[r2SCAN+rVV10] bare InP(110), band of the P-Si stretch of Si bonded to three C and P (one mode per cell) at the reacting site after the step SiMe3(NMe2) → SiMe3* + NMe2*, 1.5 nm² cell (remark: not checked against measurements; the product may have lower forms): infrared intensity I⊥ (per cell, field perpendicular to the surface plane) = 8.5 km/mol
[PBEsol on r2SCAN+rVV10 geometries] a shorted capacitor of polar (Pca21) ZrO2 (001) between W(110) electrodes, 8 cation planes thick, bcc W strained to fit the film, abrupt single-domain model, polarization counted from cubic fluorite, with 1 O added for each outermost cation at its top interface, polarized away from the top interface (remark: not checked against measurements; includes any change in the interface's reconstruction): relative formation energy ΔEf (stoichiometric interface as zero, O2 reservoir at 0 K, uncorrected) = -3.82 eV per O added
[HSE06 hybrid DFT] monoclinic zirconium oxide (P2_1/c, no. 14), pair made of a Sc-for-Zr substitution and a H interstitial defect, lowest-energy structure taken separately for each charge (remark: not checked against measurements): change in defect formation energy at -1.5% volumetric strain under hydrostatic deformation, charge state 0 = -13 meV, change in defect formation energy at +1.5% volumetric strain under hydrostatic deformation, charge state 0 = 4 meV, change in defect formation energy at -2% biaxial strain in the (001) plane for charge state 0 = 105 meV, change in defect formation energy at +2% biaxial strain in the (001) plane for charge state 0 = -76 meV, ΔE^f (q = 0, σ ∥ [100], ε = -1%) = 10 meV, ΔE^f (q = 0, σ ∥ [100], ε = +1%) = -14 meV
[PBEsol on HSE06 geometries] α-gallium(III) nitride, pair made of a Cd-for-Ga substitution and a Li interstitial defect, charge +1, spin 1/2, about Cs symmetry, nucleus: Ga with 4 N at 1.94 to 1.95 Å, 3.49 Å from the atom with the most spin: e²qQ/h for ⁶⁹Ga = -1.04 MHz, net unpaired spin inside the atomic Voronoi polyhedron = -0.001 electrons
[r2SCAN on HSE06 geometries] monoclinic hafnium dioxide, Se-for-O substitution, +1 charge state, spin-1/2, at the O site with 3 Hf neighbors at an average distance of 2.08 Å, near-C1 symmetry (remark: this charge is never the stable one): total net spin on hafnium atoms = 0.05 electrons, total net spin on oxygen atoms = 0.44 electrons, total net spin on selenium atoms = 0.52 electrons
[harmonic transition-state theory on rev-vdW-DF2] SiF3N(CH3)2(ads) → N(CH3)2(ads) + SiF3(ads) on C54-TiSi2(131), Si/Ti-terminated, Miller indices referred to axes a < b < c (remark: this method missed its lab check on barriers; DFT didn't follow the whole path): log₁₀ of the forward rate constant kf (s⁻¹) at 200 °C = 9.8, log₁₀ of the forward rate constant kf (s⁻¹) at 300 °C = 10.3, log₁₀ of the forward rate constant kf (s⁻¹) at 400 °C = 10.5, log10 of the site-normalized backward rate constant in s⁻¹ at unit coverages, 300 °C = 1.8, log10 of the reactive uptake coefficient per gas-surface collision at T = 300 °C = 0.0
[ωB97M-V/SMD//B3LYP-D4] aqueous cleavage of the Si-O bond of SiF-O at a corner of the cube Si8O12, whose other corners bear H (a cluster model of SiO2) by water, in neat water with 3 additional explicit waters, associative route (remark: this method missed its lab check): electronic part (gas phase) of the Gibbs activation barrier at 25 °C = 72.5 kJ mol⁻¹, continuum solvation component of the Gibbs free energy barrier at 25 °C = -41.5 kJ mol⁻¹, ZPE correction to the activation free energy at 25 °C = -7.1 kJ mol⁻¹, thermal enthalpy correction to ΔG‡ (excluding ZPE) at 25 °C = 3.1 kJ mol⁻¹, activation entropy term −TΔS‡ at 25 °C = 38.2 kJ mol⁻¹
[harmonic transition-state theory on rev-vdW-DF2] reaction Me-amd* → CH3NC(CH3)NCH2* + H* on Ru(10-15) precovered with 17.7 Si per nm², 1.35 nm² cell, Me-amd: N,N'-dimethylacetamidinate (remark: this method missed its lab check on clean surfaces' barriers; the surface itself rearranges; the layer rearranges into a lower form than its reference; the layer is metastable; a lower path, on which other bonds change too, may exist): log₁₀ of the forward rate constant kf (s⁻¹) at 200 °C = -4.3, log₁₀ of the forward rate constant kf (s⁻¹) at 300 °C = -1.4, log₁₀ of the forward rate constant kf (s⁻¹) at 400 °C = 0.8
[B2GP-PLYP-D3(BJ)//ωB97X-D3(BJ)] gas-phase dissociative electron attachment e⁻ + As(NEt2)2(OH) → As(NEt2)(OH)⁻ + NEt2 (remark: not checked against measurements): 0 K thermochemical threshold energy = 1.70 eV
[harmonic transition-state theory on rev-vdW-DF2] elementary step CH3CH2I* → CH3CHI* + H* on CH2CHCH2-covered Ir(111) with 2.9 preadsorbed CH2CHCH2 per nm², simulation cell of 1.03 nm² in the surface plane (remark: this method missed its lab check on clean surfaces' barriers; the layer rearranges into a higher form than its reference, and a lower one may exist): log₁₀ of the forward rate constant kf (s⁻¹) at 200 °C = 2.5, log₁₀ of the forward rate constant kf (s⁻¹) at 300 °C = 4.2, log₁₀ of the forward rate constant kf (s⁻¹) at 400 °C = 5.4, log10 of the site-normalized backward rate constant in s⁻¹ at unit coverages, 300 °C = 3.5
[r2SCAN on HSE06 geometries] wurtzite aluminum nitride (P6_3mc, no. 186), Cd-for-Al substitution, charge +1, spin 1, about C1 symmetry, nucleus: N with 3 Al at 1.89 to 1.92 Å and 1 Cd at 2.20 Å, with the most spin, mean of 2 alike: quadrupolar coupling constant CQ for nitrogen-14 = 4.48 MHz, net unpaired spin inside the atomic Voronoi polyhedron = 0.486 electrons
[r2SCAN meta-GGA] In-Zn-O in the amorphous phase (In:Zn at. ratio 1:5), O atom (bonded to 2 In and 2 Zn; 2.67 Å from the defect) at an O vacancy holding one H (charge -1; as H on metal; the missing O was bonded to 1 In and 3 Zn; nearest metals Zn at 1.7 Å, Zn at 1.9 Å, In at 2.1 Å, Zn at 2.6 Å and Zn at 2.9 Å) (remark: such values missed their lab check; a learned potential made the glass; it may ionize in a larger cell; metals trap two of the electrons, and in HSE06 such forms are almost never as stable as charge +1): ¹⁷O quadrupole coupling C_Q (eQV_zz/h) = 3.33 MHz, EFG tensor asymmetry = 0.76
[rev-vdW-DF2] TaI2* → TaI* + I* on Al-terminated Al3Ta(110) with 17.2 Al/nm² preadsorbed, simulation cell of 1.4 nm² in the surface plane (remark: this method missed its lab check on clean surfaces' barriers; the surface itself rearranges; an adsorbed state may be short-lived; the top lies below the separated reactants or products): energy barrier for the surface reaction from the adsorbed initial state = 0.26 eV
[DFT (PBEsol)] amorphous SiO2 with 4.1 OH per nm², band of the torsion of OH bonded to Si (mixed with the motion of the slab's own bonds; skeletal bend at Si bonded to four O; one mode per cell) at the reacting site before the step O-H* + (O)2Hf(C5H5)(NMe2)* → (O)3Hf(C5H5)* + HNMe2 (earlier: HfCp(NMe2)3 binds at O-H and loses NMe2 as HNMe2, then the grafted group loses NMe2 as HNMe2 to another O-H), 1.5 nm² cell (remark: not checked against measurements; one small patch, and a learned potential made the glass; less sure, as it couples to atoms that were held; rough, from few k-points): IR intensity per cell summed over both in-plane directions = 180 km/mol
[DD-RSH-CAM] α-gallia (R-3c, no. 167), vanadium-for-Ga substitution (remark: this method missed its lab check on levels): full width at half maximum of the emission band at room temperature for hole capture at charge 0 = 0.75 eV
[rev-vdW-DF2] WSe2 (6 layers, AbA CaC AbA CaC AbA BcB), anion positions in capital letters, lowest atomic plane first (remark: not checked against measurements): average electrostatic potential at the atoms of layer 2 relative to those of layer 1 (layers numbered from the bottom) = 61.0 mV, average electrostatic potential at the atoms of layer 3 relative to those of layer 2 (layers numbered from the bottom) = -50.3 mV, average electrostatic potential at the atoms of layer 4 relative to those of layer 3 (layers numbered from the bottom) = 50.3 mV, average electrostatic potential at the atoms of layer 5 relative to those of layer 4 (layers numbered from the bottom) = -52.4 mV, average electrostatic potential at the atoms of layer 6 relative to those of layer 5 (layers numbered from the bottom) = -62.3 mV
[r2SCAN meta-GGA] amorphous In-Ga-Zn-O (In:Ga:Zn = 1:3:6), O atom (bonded to 1 In and 2 Ga at 1.82 to 2.12 Å), no defects, quench #6 (remark: such values missed their lab check; a learned potential made the glass): ¹⁷O quadrupole coupling C_Q (eQV_zz/h) = 4.89 MHz, EFG tensor asymmetry = 0.46
[r2SCAN meta-GGA] O-decorated V_N near the interface between HfO2 and GaN(0001), in the GaN, 1.5 Å away from interface 1 with HfO2, gallium face (0001) (remark: one site in one model; a metastable level in HSE06; its depth differs with its charge; the same calculation in HSE06 missed its lab check): Fermi level position above the GaN VBM where the stable charge state changes between 0 and -1 = 2.30 eV
[optB88-vdW//rev-vdW-DF2] reaction MoCp2Cl2* → MoCp2Cl* + Cl* on Mo(110) precovered with 14.3 Zn per nm², simulation cell of 1.75 nm² in the surface plane (remark: the same calculation in rev-vdW-DF2 missed its lab check on clean surfaces' barriers): energy barrier for the surface reaction from the adsorbed initial state = 0.13 eV, transition-state energy referenced to the vapour-phase reactant = -1.24 eV
[HISS] zinc-blende GaAs (F-43m), interstitial N, net spin 1 μB at charge 0 and 0 μB at charge -1: mass-weighted structural difference ΔQ = (Σ mi ΔR_i²)^½ between charge states 0 and -1 = 5.27 amu^½ Å, largest shift in atomic position between the relaxed 0 and -1 charge states = 0.53 Å
[optB88-vdW//rev-vdW-DF2] Al(C2H5)2I* → Al(C2H5)2* + I*, Al/Cu-terminated θ-CuAl2(101) (remark: the same calculation in rev-vdW-DF2 missed its lab check; a bond is so stretched that an adsorbate may be little more than its pieces; no saddle was found on the path; the top lies below the separated reactants or products): energy of the highest point on the proposed path relative to the adsorbed reactant = 0.00 eV
[r2SCAN meta-GGA] zirconium disilicide (ZrSi2) (Cmcm, no. 63), C49, cell axes c < a < b, [001] tensile loading with transverse stresses relaxed to zero: ε_trans along [100] at ε_axial = +1% = -0.2 %, ε_trans along [100] at ε_axial = +2.5% = -0.6 %, ε_trans along [100] at ε_axial = +5% = -1.1 %, ε_trans along [100] at ε_axial = +7.5% = -1.6 %
[r2SCAN+rVV10] F adatom on single-layer 1T-PtS2: shortest interatomic distance to S at the equilibrium adsorption site (lowest in energy) = 1.70 Å, adsorption height at the most stable site, measured from the clean surface's topmost atom = 1.45 Å, Bader charge at the lowest-energy site = -0.60 e, magnitude of the Hirshfeld atomic spin population N↑ − N↓ of the adatom at the minimum-energy site = 0.11 Bohr magnetons
[r2SCAN on HSE06 geometries] HfSiO4 (I41/amd), F on O's site next to N on O's site, charge +1, spin 1/2, about Cs symmetry, nucleus: Si with 3 O at 1.62 to 1.63 Å and 1 N at 1.74 Å, 1.74 Å from the atom with the most spin (remark: the isotropic part lacks core polarization): isotropic HFCC of ²⁹Si = 35.7 MHz, ²⁹Si anisotropic HFCC A_aniso (A∥ = A_iso + 2A_aniso) = 0.95 MHz